RPBE run on S grain-boundary diffusion in the (11-22)[1-100] symmetric tilt GB of HCP Ru (remark: the same calculation in r2SCAN missed its lab check) finished: ΔE for moving the solute from its most stable bulk Ru site to the segregation site (negative = downhill) = -0.82 eV
r2SCAN+rVV10 run on a free-standing (010) film of 6 cation layers cut from polar orthorhombic (Pmn21) HfO2, indexed on a 3.4 × 5.1 × 3.8 Å cell, with 1 H2O taken up on each face per 26 Å² cell (remark: not checked against measurements) finished: cation interlayer relaxation Δd_1,2 vs. bulk (counted from the surface inward, top and bottom averaged) = 0.9 %, cation interlayer relaxation Δd_2,3 vs. bulk (counted from the surface inward, top and bottom averaged) = -0.1 %, cation interlayer relaxation Δd_3,4 vs. bulk (counted from the surface inward, top and bottom averaged) = 0.1 %
DFT-HSE06 run on rutile GeO2 (space group P42/mnm), Ni on Ge's site, charge -1, spin 1/2, about D2h symmetry, nucleus: Ni with 6 O at 1.88 to 2.00 Å, part of the defect and with the most spin (remark: transition-metal guests' couplings missed their lab check; much of the isotropic part may be the PAW potential's error; the orbital term is left out, and may be large) finished: ⁶¹Ni isotropic hyperfine coupling constant a_iso = 56.1 MHz
LAK on r2SCAN geometries run on amorphous In-Ga-Zn oxide (In:Ga:Zn = 2:3:1), O atom (bonded to 2 In and 1 Ga; 2.52 Å from the defect) at an O vacancy holding one H (charge +1; as H on metal; the missing O was bonded to 2 In and 2 Ga; nearest metals Ga at 1.9 Å, Ga at 2.2 Å, In at 2.4 Å, In at 2.4 Å and Zn at 3.5 Å) (remark: such values missed their lab check; a learned potential made the glass) finished: electric quadrupole coupling constant C_Q of the O-17 nucleus = 4.97 MHz
DFT-r2SCAN run on Ge (germanium), S-H pair (S_Ge–H_i), C_3v configuration in the +1 charge state, lattice constants fixed at measured values (remark: the cell may be too small) finished: defect bond length d_H-Ge from a single-k-point calculation in the 64-site supercell = 1.522 angstrom, defect bond length d_S-H from a single-k-point calculation in the 64-site supercell = 2.143 angstrom, total magnetic moment (spin contribution) = 0 μB
DD-PBE0 on HSE06 geometries run on MgO (magnesia), Ti-vacancy pair (Ti_Mg–Vac_O), charge +1, spin 1/2, about C2v symmetry, nucleus: O with 1 Ti at 2.10 Å and 5 Mg at 2.11 to 2.13 Å, 2.1 Å from the atom with the most spin, mean of 2 alike finished: isotropic hyperfine parameter a for ¹⁷O = -1.95 MHz, axial component of the ¹⁷O hyperfine tensor, (A∥ − A_iso)/2 = -5.22 MHz, e²qQ/h for ¹⁷O = 0.77 MHz, atomic spin population (Voronoi partitioning) = 0.035 electrons
DFT-r2SCAN run on a-InZnO (In:Zn = 1:1), O atom (bonded to 2 In and 2 Zn; 3.52 Å from the defect) at interstitial H (charge +1; as a hydroxyl; nearest metals Zn at 2.3 Å, Zn at 2.3 Å, Zn at 2.6 Å, In at 2.6 Å and In at 2.8 Å) (remark: not checked against measurements; a learned potential made the glass; without the cell's charged background, about 0.2 eV higher per unit of positive charge; with the core hole its sign may differ) finished: O 1s XPS binding energy shift (initial-state approximation) referenced to the mean of all O sites in the defect-free film = 0.30 eV, initial-state oxygen 1s core-electron binding energy minus that of the same atom without the defect = 0.10 eV
rev-vdW-DF2 run on hydroxylated (101) face of α-cristobalite SiO2 with 4.9 OH nm⁻² present as single silanols, band of the Si-O stretch of OH bonded to Hf and Si (one mode per cell) at the reacting site after the step O-HfBr3* + H2O → O-HfBr2(OH)* + HBr (earlier: HfBr4 binds at O-H and loses Br as HBr), supercell cross-section 1.6 nm² (remark: not checked against measurements; the product may have lower forms) finished: per-cell infrared absorption intensity for light polarized normal to the surface = 30 km/mol
ωB97M-V/C-PCM//B3LYP-D4 run on solution-phase reaction HF + Zn(OH)(SH)(H2O)2 → H2S + ZnF(OH)(H2O)2 (solvent: water), 1 M in pure H2O, no dissociation, no explicit solvent waters (remark: checked against only a few measurements) finished: G(products) − G(reactants) at 25 °C = -2.1 kJ/mol
DFT-r2SCAN run on W at the coincidence-site interface formed by joining Cu(111) to Ru(0001), substitution on the most open Cu site at one solute atom per 0.72 nm², 13:12 surface-cell supercell, twisted 16.1°, Ru strained by -2.7% and -2.7% (remark: not checked against measurements; an idealized interface, with no sites tried inside the Ru) finished: solute segregation energy, referenced to a substitutional site in bulk Cu (negative values favour segregation) = -1.23 eV
rev-vdW-DF2 run on SiH2I* on Si-terminated NbSi2(10-12) precovered by CH3* at 7.8 nm⁻², cell cross-section 1.53 nm^2 (remark: this method missed its lab check on clean surfaces; the surface itself rearranges; an adsorbed state may be short-lived; a bond is so stretched that an adsorbate may be little more than its pieces; may include a further rebuilding of the surface; the clean surface was searched harder than the layer) finished: coverage-induced change in adsorption energy from the clean surface (positive if weaker) = 1.04 eV
rev-vdW-DF2 run on clean nickel (111) surface, ordered monolayer of the phosphonic acid C8H19O3P (R-PO(OH)2 → RPO3H* + ½ H2, R = octyl), molecular coverage 3.21 nm⁻², 1 per periodic cell (remark: this kind of calculation missed its lab check) finished: z_max(molecules) − z_max(uncoated surface), excluding H atoms = 9.1 angstrom
DFT-HSE06 run on an N vacancy near the interface of SiO2 on GaN(1-100), 1.8 Å into the GaN from interface 2, at a site bonded to 4 Ga, Fermi level at the VBM of GaN, against N2 molecules (remark: one site in one model; the defect moves or rebonds away from this site; a charge may be bound only by the small cell; not checked against measurements) finished: ΔH_f (q = +3) = -2.93 eV
HSE06 on r2SCAN geometries run on a-InGaO (In:Ga = 1:5), O atom (bonded to 1 In and 2 Ga; 3.48 Å from the defect) at an O vacancy (charge +2; the missing O was bonded to 3 Ga; nearest metals Ga at 1.7 Å, Ga at 2.1 Å, Ga at 2.2 Å, Ga at 2.5 Å and Ga at 3.3 Å) (remark: such values missed their lab check; a learned potential made the glass) finished: electric quadrupole coupling constant C_Q of the O-17 nucleus = 5.62 MHz
DFT-r2SCAN run on Si/Ti co-substituted Pca2₁ ZrO2 (Si on 3.12% of cation sites, Ti on 3.12% of cation sites), fully relaxed at zero stress, one Zr30SiTiO64 special quasirandom structure, uniform switching path that exchanges the polar and spacer layers (remark: not checked against measurements; the polar phase is strongly distorted) finished: ferroelectric switching barrier = 1.4 meV per formula unit, ΔE(reversed − initial), same dopant site occupancy = 0.1 meV per formula unit, spontaneous polarisation along c, taken as half the switched charge = 32.3 μC/cm2
r2SCAN+rVV10 run on OH-terminated amorphous InGaZnO4 (6.9 OH nm⁻²), band of the antisymmetric Si-H stretch of SiH2 bonded to two O (one mode per cell) at the reacting site after the step O-SiH2(NEt2)* + H2O → O-SiH2(OH)* + HNEt2 (earlier: SiH2(NEt2)2 binds at O-H and loses NEt2 as HNEt2), supercell cross-section 1.2 nm² (remark: not checked against measurements; one small patch, and a learned potential made the glass; the product may have lower forms) finished: per-cell infrared absorption intensity for light polarized normal to the surface = 69 km/mol